r2SCAN gives a (101)-oriented AuSn4 surface in I41/a, No. 88 (Sn termination above Sn and Au) a WF of 4.25 eV. HSE06 predicts that Hf on Ge's site next to Si on Ge's site in alpha-quartz GeO2 in P3121 has a total magnetic moment in charge state +1 of 1 μ_B and a total magnetic moment in charge state 0 of 0 μ_B. r2SCAN gives C on O's site next to Zr on Hf's site in monoclinic HfO2 in P21/c a transition level (4+/3+) above Ev of 1.73 eV, a transition level (3+/1+) above Ev of 2.02 eV and a transition level (1+/2-) above Ev of 2.19 eV. HSE06 gives Hf on Al's site next to Y on Al's site in wurtzite AlN in P63mc a binding energy Eb (Hf_{Al}¹⁺ + Y_{Al}⁰ → (Hf_{Al}-Y_{Al})¹⁺, > 0 is attractive) of 0.00 eV, a binding energy Eb (Hf_{Al}⁰ + Y_{Al}⁰ → (Hf_{Al}-Y_{Al})⁰, > 0 is attractive) of 0.41 eV and a binding energy Eb (Hf_{Al}¹⁻ + Y_{Al}⁰ → (Hf_{Al}-Y_{Al})¹⁻, > 0 is attractive) of 0.69 eV.